Calculated properties

Compound  Symmetry  Case  Functional  Remark  Result
Zr4Pt2N (zirconium platinum nitride)  Fd-3m, cubic  -  r2SCAN  -  formation energy from the elements -1.3 eV per atom
MoAs2O6  Fmm2  -  HSE06  -  calculated smallest valence-to-conduction band separation at the same k-point 3.42 eV; calculated band gap including spin-orbit coupling 2.92 eV
intermetallic Mg4Hg(110)  I4/m, tetragonal  -  r2SCAN  -  work function φ 3.8 eV
Sr2Ru3O8 (strontium ruthenium oxide)  C2/m, monoclinic  neutral O monovacancy (VO), O-rich  r2SCAN  -  formation enthalpy 3.4 eV
ScHf5N4  C2/m  dilute Ta solute  r2SCAN  -  tantalum heat of solution 0.63 eV; enthalpy of solution of Ta at saturation 0.63 eV; misfit volume of Ta -3.6 Å^3
Al7Si16AsO48  P1  -  r²SCAN+rVV10  -  bulk modulus 55 GPa
Bi2MgTiO6 (bismuth magnesium titanate)  R3, rhombohedral  -  HSE06 with spin-orbit coupling  -  calculated VBM–CBM gap 3.7 eV
W2Al  I4/mmm  (110) surface  r2SCAN  -  work function φ 5.0 eV
Ga2Hf5N3 (gallium hafnium nitride)  R-3m, rhombohedral  -  r2SCAN  -  density 12.22 g/cm^3; E_hull (compound itself excluded from the hull) 49 meV/atom; E_coh per atom 6.53 eV per atom; electronic density of states at the Fermi level N(EF) 0.30 per eV per atom
LaP3O9 (lanthanum metaphosphate)  C222_1, orthorhombic  -  HSE06  -  calculated VBM–CBM gap 7.5 eV
AgIn3P2Te2  P-4m2, tetragonal  -  HSE06  -  calculated smallest valence-to-conduction band separation at the same k-point 0.73 eV
PtSi2 (platinum silicide)  Pnnm, orthorhombic  isolated Ag impurity  r2SCAN  -  silver heat of solution 1.19 eV; enthalpy of solution of Ag at saturation 1.19 eV; misfit volume of Ag 4.0 Å^3
Cs2SiAs2  Ibam, orthorhombic  -  r²SCAN+rVV10  -  magnetic moment per atom 0.0 Bohr magnetons per atom
intermetallic TaPt12Ag3  P4/mmm, tetragonal  -  r2SCAN  -  magnetic moment per atom 0.0 Bohr magnetons per atom
alpha-gallium(III) oxide  -  -  HSE06  -  electron Fermi-surface complexity factor calculated with the HSE06 hybrid functional 1; minimum eigenvalue of the electron effective mass tensor at the HSE06 level 0.26 m_0; HSE06 electron effective mass along the heaviest direction 0.27 m_0; assured Fermi surface complexity factor for electrons from HSE06 1; assured electron density-of-states effective mass (HSE06) 0.26 m_0; minimum vertical separation between the two lowest conduction bands near the CBM (HSE06, up to 5 eV) 4.02 eV
ZnIn2SnO6 (zinc indium tin oxide)  R3, rhombohedral  (11-20) surface plane  r²SCAN+rVV10  from the mean of two faces 0.4 eV apart; about 0.9 eV less on a face of like energy; a learned potential puts a cut that couldn't be used 0.26 J/m² lower  ionisation potential from a semi-local functional 7.80 eV; E_vac − E_CBM (semilocal DFT) 5.92 eV
intermetallic LaY  P6_3/mmc, hexagonal  -  r2SCAN  -  V/N 35 Å^3/atom
half-Heusler yttrium palladium bismuthide  F-43m, cubic  -  r²SCAN+rVV10  -  magnetic moment per atom 0.0 Bohr magnetons per atom
YCuAs2 (yttrium copper arsenide)  P4/nmm, tetragonal  (102) surface plane  r2SCAN  -  work function φ 4.0 eV
intermetallic SmFe6Ga6(010)  Immm, orthorhombic  -  r2SCAN  -  r2SCAN-calculated fluorine adsorption energy ΔE_F -1.694 eV
CeNiGe (cerium nickel germanide)  P6_3/mmc, hexagonal  -  r2SCAN  -  bulk modulus 94 GPa
zinc blende boron phosphide  F-43m, cubic  Fe-for-B substitution (FeB)  r²SCAN, against HSE06's band edges  -  position of the defect's donor level below E_CBM 1.23 eV; acceptor ionization energy 1.67 eV; deepest defect level measured from the nearest band edge 0.73 eV
AgCu2PTe4  I-42m, tetragonal  -  r²SCAN+rVV10  -  bulk modulus 58 GPa
NbPdTe5 (niobium palladium telluride)  Cmcm, orthorhombic  -  r²SCAN+rVV10  -  V/N 28 Å^3/atom
intermetallic La4Pt3  R-3c, rhombohedral  -  r2SCAN  -  V/N 28 Å^3/atom
La5Ge2C2  Pbam, orthorhombic  -  r²SCAN+rVV10  -  modulus of rigidity 31 GPa; tensile modulus 80 GPa
Hf4GaN2 (hafnium gallium nitride)  Cmcm, orthorhombic  -  r2SCAN  -  bulk modulus 193 GPa
LiInSi2O6  C2/c  -  HSE06  -  formation energy from the elements -2.5 eV per atom
Ga16Al16As31N(112)  Fmm2, orthorhombic  -  r2SCAN  -  γ_surf 0.8 J m⁻²
Zr5N2 (zirconium nitride)  C2/c, monoclinic  (21-1) surface plane  r2SCAN  -  work function φ 3.1 eV
intermetallic CaGdMg2  P4/mmm, tetragonal  -  r²SCAN+rVV10  -  modulus of rigidity 19 GPa; tensile modulus 48 GPa
intermetallic Sm2Cu2Tl  Cmmm, orthorhombic  -  RPBE  −1.50 eV on another face  RPBE adsorption energy of OH -1.83 eV